Calculated properties

| Crystal | Space group | Functional | Remark | Formation energy [eV per atom] |
|---|---|---|---|---|
| Zr2AlIn | Pmmm, No. 47 | HSE | - | -0.44 |
| HfAu2In | P4/mmm, No. 123 | GGA-PBEsol | - | -0.38 |
| ScZrRuAu | P4mm, No. 99 | r²SCAN | - | -0.70 |
| Hf3NbPd8 | Immm, No. 71 | DFT-LDA | doubtful: it includes the strain energy of another functional's geometry | -0.72 |
| SrHfCoAs2 | I-4m2, No. 119 | r2SCAN+rVV10 | - | -0.90 |
| Ru3Zn | P-6m2 | RPA@PBEsol | doubtful: it includes the strain energy of another functional's geometry | -0.02 |
| GaAlTe3 | Cc | r²SCAN | - | -0.47 |
| TaRu5 | P-62m, No. 189 | rev-vdW-DF2 | doubtful: it includes the strain energy of another functional's geometry | -0.11 |
| OsSi4Sb4 | P1, No. 1 | r2SCAN+SOC | doubtful: it includes the strain energy of another functional's geometry | 0.06 |
| Ru2PtIn | I4/mmm, No. 139 | HSE | doubtful: it includes the strain energy of another functional's geometry | 0.10 |
| LaY4Au | P4/mmm | GGA-PBEsol | - | -0.26 |
| NiRhAl2 | I-4m2, No. 119 | GGA-PBEsol | - | -0.69 |
| Y4CSeS2 | P2/m, No. 10 | LAK | doubtful: it includes the strain energy of another functional's geometry | -1.77 |
| LiTaSe3 | R3c, No. 161 | MACE-MPA-0 (machine-learned potential) | - | -0.73 |
| HgRh2NiC | P4/mmm, No. 123 | rev-vdW-DF2 | - | 0.07 |
| AuPd4In | P3m1, No. 156 | r2SCAN+SOC | - | -0.11 |
| YCuP2 | I-4m2, No. 119 | TM | - | -0.84 |
| Cu2HgSnSTe2Se | Cm, No. 8 | PBEsol+D3 | doubtful: it includes the strain energy of another functional's geometry | -0.17 |
| Ga4BSb5 | Imm2, No. 44 | GGA-PBEsol | - | 0.04 |
| MgZn2O3 | P31m | r²SCAN | - | -2.05 |
| Be2SnPbSb4 | I-4, No. 82 | GGA-PBEsol | - | 0.09 |
| Ti4CuGa | I422, No. 97 | PBEsol+SOC | doubtful: it includes the strain energy of another functional's geometry | -0.16 |
| Rh2CdIn3 | Fmmm, No. 69 | PET-MAD-S 1.6 (machine-learned potential) | - | -0.40 |
| CaLuS2 | R-3m, No. 166 | SCAN | doubtful: it includes the strain energy of another functional's geometry | -2.27 |
| Fe3TiSi2 | P-3m1, No. 164 | GGA-PBEsol | - | -0.76 |
| Mg3Cd3SeTe5 | P3m1, No. 156 | DFT-LDA | - | -0.64 |
| GeIn4STe6 | P-3m1 | rVV10 | - | -0.23 |
| Cu3Sc3SiSe8 | P-4, No. 81 | PET-OMAD-S (machine-learned potential) | - | -0.83 |
| Sc2InYN4 | P2/m, No. 10 | DFT-LDA | - | -1.63 |
| In4PAsSb2 | Cm | PBEsol+D3(BJ) | doubtful: it includes the strain energy of another functional's geometry | -0.02 |
| Mg2ScPd3 | P4/mmm, No. 123 | WC | - | -0.79 |
| ZnCdHg2S4 | I-4 | optB88-vdW | - | -0.55 |